DFT results

Q: What does r2SCAN give for a (10-11)-oriented surface of AlB2-type VB2 (space group P6/mmm, hexagonal) (film 15.6 angstroms in thickness)?
A: The electronic density of states near the Fermi level (within about 0.2 eV) is 0.354 states/eV per atom.

Task: estimate the r2SCAN result for the (11-20) surface of HfZr2NbN4 (space group R-3m) (8.0 Å film).
Answer: electronic density of states near the Fermi level (within about 0.2 eV) 0.558 states/eV per atom